According to PBEsol on r2SCAN+rVV10 geometries, a free-standing (001) film of 6 cation layers cut from polar orthorhombic (Pca21) HfO2 (polar axis c, 1×2 cell, with 2 × (OH⁻ added on the positive face and H⁺ added on the negative face), doped with 1 Y for Hf and 1 interstitial H per 52 Å² cell, dopants in the middle layers) (remark: not checked against measurements; includes a rearrangement of a face; sensitive to the arrangement of H; its sign can depend on which middle layer the dopants took) has a change on doping in the vacuum-level step (polarization's positive face minus polarization's negative face) of -1.46 eV.

According to G0W0@ωB97X-D3(BJ)//ωB97X-D3(BJ), gaseous As(NH2)(OtBu)2 (name: aminobis(tert-butoxy)arsine) has a binding energy of occupied level 19 (counted from the highest, with levels of like energy grouped) of 20.0 eV.

According to r2SCAN+rVV10 on rescaled r2SCAN geometries, interstitial argon (Ar$_{\mathrm{i}}$) in palladium in Fm$\bar{3}$m (another low site, Ar next to 6 Pd, host Pd displaced off the lattice sites, 1.38 Å from the nearest ideal Pd site) (remark: not checked against measurements; run without spin, though r2SCAN would give the crystal moments; the small cell strains the interstitial, raising its energy) has a relative energy (above r2SCAN's most stable site, which has Ar next to 13 Pd, host Pd displaced off the lattice sites; without zero-point energy) of 0.00 eV.

According to r2SCAN+rVV10, the reaction I* + H* → HI(g) (recombinative desorption) at the two atoms of one dimer (Si-I and Ge-H) on otherwise H-covered Si(001)-2×1 (2.36 nm² cell) (remark: this method missed its lab check on barriers; a lower path may exist; no saddle was found) has an activation barrier of 2.81 eV.

According to RPBE on rescaled rev-vdW-DF2 geometries, S in place of one Si atom 3.8 Å below the Co/Si-terminated CoSi2(110) surface (remark: the same calculation in rev-vdW-DF2 missed its lab check on pure metals) has a substitution energy (S taken from gaseous H2S minus H2, Si returned to solid Si) of 1.36 eV.

According to DD-PBE0 on HSE06 geometries, a substitutional scandium impurity at the hafnium site neighboring a substitutional tantalum impurity at the hafnium site (Sc$_{\mathrm{Hf}}$–Ta$_{\mathrm{Hf}}$) in monoclinic hafnium oxide in P2$_1$/c (charge -1, spin 1/2, about C1 symmetry, nucleus: Hf with 7 O at 2.05 to 2.25 Å, 3.44 Å from the atom with the most spin) has a net spin on the atom (in its Voronoi cell) of 0.009 electrons.

At the r²SCAN level, a substitutional aluminum impurity at the gallium site neighboring a substitutional lithium impurity at the gallium site (Al$_{\mathrm{Ga}}$–Li$_{\mathrm{Ga}}$) in gallium nitride (net spin 2 μB at charge 0 and 1 μB at charge -1) (remark: such energies were too low in their lab check) shows a vertical emission energy if radiative (electron capture at charge 0) of 1.84 eV and a vertical photoionization energy (hole release from charge 0) of 0.53 eV.

At the ωB97M-V/SMD//B3LYP-D4 with 12 explicit outer waters plus a DLPNO-CCSD(T) correction found without them level, the dissociation of aqueous [Pt(NH$_2$OH)(H$_2$O)$_3$]²⁺ into [Pt(NH$_2$OH)(OH)(H$_2$O)$_2$]⁺ and H⁺ (ligand, in any protonation state: hydroxylamine) (remark: the same calculation in ωB97M-V/SMD missed its lab check; the method's mean absolute error on like measurements is 1.9 log units) shows a pKa at 25 °C of -0.4.

At the PBEsol at r2SCAN's lattice level, a substitutional aluminum impurity at the hafnium site neighboring a substitutional carbon impurity at the oxygen site (Al$_{\mathrm{Hf}}$–C$_{\mathrm{O}}$) in HZO in Pc (polar orthorhombic phase, Hf and Zr in alternate (001) planes, charge 0, at a 3-fold site of O, C1 symmetry) shows a bond length C-O (at the defect) of 1.459 Å and a mean distance from Al to 2 O neighbours (for the defect's Al) of 1.813 Å.

At the r²SCAN level, antisite zinc on the gallium sublattice neighboring a gallium monovacancy (Zn$_{\mathrm{Ga}}$–V$_{\mathrm{Ga}}$) in IGZO in P2/m (with its cations ordered, net spin 1 μB at charge -1 and 0 μB at charge -2) (remark: one charge is never the lowest (negative U); the spin is unsure; the pair isn't bound at some charges; such values missed their lab check) shows a relaxation energy (charge -2, from the geometry of charge -1) of 1.42 eV.

At the rev-vdW-DF2 level, the reaction CH$_3$OH* → CH$_3$O* + H* on Ru(0001) precovered with 0.6 p-cymene per nm² (1.59 nm² cell, cymene: p-cymene) (remark: this method missed its lab check on clean surfaces' barriers; any barrier to entering the layer is left out) shows an energy of the transition state relative to the gas-phase reactant of -0.01 eV.

According to HSE06 on r2SCAN geometries, an O atom (bonded to 3 In and 1 Zn at 2.04 to 2.17 Å) (the lower in coupling of 2 such) in amorphous ternary oxide containing indium and zinc in a mole ratio of 2 to 1 (defect-free, quenched sample 5) (remark: such values missed their lab check; a learned potential made the glass; the sign means little, as η is near 1) has a quadrupole coupling C_Q of ¹⁷O of -0.97 MHz.